Relaxed structures from a DFT study of the aqueous equilibrium [Rh(H2O)6]³⁺ + C2H3N3 ⇌ [Rh(C2H3N3)(H2O)5]³⁺ + H2O; ligand, in any protonation state: 1,2,4-triazole

They can include metastable forms and fragments. Learned potentials proposed many of the starting structures.

A dissolved species (2 C, 13 H, 3 N, 5 O and 1 Rh atoms, charge +3, singlet), relaxed in B3LYP-D4 in a continuum of water:
24
pbc="F F F"
Rh -0.775 0.413 -0.081
C 2.197 -2.266 0.37
N 2.995 -1.164 0.398
C 2.194 -0.092 0.249
N 0.959 -0.544 0.135
N 0.948 -1.903 0.21
H 2.558 -3.288 0.468
H 2.513 0.947 0.228
O -2.636 1.316 -0.335
O -1.688 -1.41 -0.017
O -1.015 0.558 1.944
O -0.581 0.362 -2.116
O 0.178 2.227 -0.062
H -0.116 -0.424 -2.457
H -0.963 -2.084 0.019
H -3.115 1.44 0.505
H -0.229 0.898 2.413
H 0.398 2.545 -0.959
H 4.012 -1.146 0.508
H -2.587 2.199 -0.745
H -2.219 -1.603 -0.813
H -0.357 2.933 0.348
H -1.229 -0.296 2.364
H -1.442 0.381 -2.576

A dissolved species (2 C, 13 H, 3 N, 5 O and 1 Rh atoms, charge +3, singlet), relaxed in B3LYP-D4 in a continuum of water:
24
pbc="F F F"
Rh -0.184 -0.803 -0.104
C -0.044 3.21 0.186
N 1.237 2.996 0.592
C 1.44 1.664 0.578
N 0.313 1.106 0.175
N -0.622 2.063 -0.073
H -0.503 4.193 0.096
H 2.36 1.153 0.848
O 0.547 -0.709 -2.011
O -2.028 -0.149 -0.677
O 1.666 -1.417 0.531
O -0.743 -2.776 -0.468
O -0.815 -0.916 1.84
H 1.922 3.707 0.86
H 0.331 -1.512 -2.523
H 0.2 0.039 -2.532
H -2.253 -0.396 -1.594
H -1.988 0.841 -0.648
H 1.625 -2.092 1.234
H 2.206 -1.801 -0.185
H -1.691 -2.944 -0.319
H -0.266 -3.425 0.082
H -1.219 -1.781 2.043
H -1.49 -0.249 2.067

A dissolved species (2 C, 13 H, 3 N, 5 O and 1 Rh atoms, charge +3, singlet), relaxed in B3LYP-D4 in a continuum of water:
24
pbc="F F F"
Rh -0.339 0.618 -0.442
C 1.414 -1.824 2.237
N 0.773 -2.809 1.55
C 0.092 -2.215 0.55
N 0.323 -0.919 0.64
N 1.148 -0.662 1.692
H 2.046 -1.993 3.106
H -0.529 -2.716 -0.188
O -1.064 2.254 -1.508
O -1.38 -0.643 -1.679
O 1.276 0.453 -1.683
O -2.001 0.703 0.749
O 0.661 1.835 0.855
H -2.624 1.394 0.454
H -0.931 2.194 -2.472
H 1.357 1.216 -2.286
H 1.151 1.231 1.471
H -0.914 -0.821 -2.517
H 0.799 -3.811 1.749
H 1.327 2.401 0.422
H -1.795 0.913 1.68
H -2.257 -0.293 -1.925
H -0.668 3.103 -1.237
H 2.132 0.391 -1.217

A dissolved species with 12 outer waters (2 C, 37 H, 3 N, 17 O and 1 Rh atoms, charge +3, singlet), relaxed in B3LYP-D4 in a continuum of water:
60
pbc="F F F"
Rh -0.071 -0.218 0.085
C 3.084 -2.422 1.36
N 3.794 -1.376 0.855
C 2.888 -0.516 0.358
N 1.687 -1.031 0.559
N 1.797 -2.23 1.191
H 3.536 -3.288 1.838
H 3.109 0.432 -0.125
O -1.926 0.647 -0.347
O -0.853 -2.079 -0.325
O -0.731 -0.383 2.008
O 0.546 -0.003 -1.861
O 0.731 1.61 0.525
H 1.223 -0.694 -2.148
H -0.219 -2.718 -0.757
H -2.327 1.081 0.46
H -0.094 -0.015 2.691
H 0.813 2.173 -0.29
H 4.835 -1.256 0.854
H -1.884 1.36 -1.047
H -1.66 -2.008 -0.909
H 0.217 2.136 1.208
H -0.955 -1.326 2.252
H -0.221 -0.065 -2.519
O -0.568 2.88 2.431
H -0.535 3.848 2.46
H -1.512 2.631 2.263
O -4.738 3.688 0.612
H -4.988 4.433 1.181
H -5.583 3.289 0.348
O 2.301 -1.815 -2.563
H 1.883 -2.633 -2.207
H 2.353 -1.947 -3.522
O -1.447 -0.016 -3.563
H -1.743 0.892 -3.341
H -2.106 -0.598 -3.129
O 6.539 -1.106 0.899
H 6.951 -1.065 0.02
H 6.845 -0.303 1.351
O -3.007 -1.47 -1.739
H -3.046 -0.664 -1.183
H -3.871 -1.905 -1.671
O 0.909 2.736 -1.895
H 1.637 3.279 -2.234
H 1.069 1.82 -2.205
O 0.778 0.854 3.766
H 0.42 1.717 3.462
H 1.718 0.868 3.526
O -1.789 2.466 -2.291
H -2.378 3.235 -2.273
H -0.869 2.81 -2.232
O -3.006 1.93 1.726
H -3.684 2.565 1.376
H -3.462 1.378 2.38
O 0.878 -3.83 -1.35
H 1.328 -4.263 -0.605
H 0.513 -4.551 -1.888
O -1.403 -2.939 2.309
H -2.338 -3.064 2.535
H -1.368 -2.964 1.331
